DFT results

Calculations on a vacancy–tin defect pair (V_In–Sn_Ga) in InGaZnO4 in #10 (ordered cation arrangement, at the In site with 6 O nearest neighbours, mean distance 2.19 Å, net magnetization 2 μB in charge state 0 and 1 μB in charge state -1) with HSE (remark: one charge is never the lowest (negative U); the same atoms are lower as another defect; the carrier changes its orbital on the way; from an extrapolated curve; such barriers missed their lab check, and real ones can be far lower) yield a classical thermal barrier for electron capture from the 1D configuration-coordinate model, starting charge state 0 of 0.12 eV and a classical hole capture barrier at charge -1 from the configuration coordinate diagram of 0.00 eV. Calculations on an ordered monolayer of the amine C12H27N (R-NH2 → RNH2*, R = dodecyl) on pristine (110) facet of Ta with rev-vdW-DF2 (remark: not checked against measurements; a small difference, which magnifies errors) yield a grafting energy per additional molecule between grafting densities of 3.72 and 4.35 nm⁻² (negative = favourable) of -1.4 eV and a grafting energy per additional molecule between grafting densities of 4.35 and 5.21 nm⁻² (negative = favourable) of -1.6 eV.